DFT results

| crystal | functional | remark | thermochemical threshold E_th(0 K) [eV] |
|---|---|---|---|
| reaction Nb(SH)4(g) + e⁻ → Nb(SH)3(g) + SH⁺(g) + 2e⁻ | r2SCAN-D4//ωB97X-D3(BJ) | not checked against measurements | 13.89 |
| gas-phase dissociative ionization e⁻ + Co(EtCp)H → CoH + EtCp⁺ + 2 e⁻ | ωB97M-V//ωB97X-D3(BJ) | not checked against measurements; a ground state's spin is unsure | 11.06 |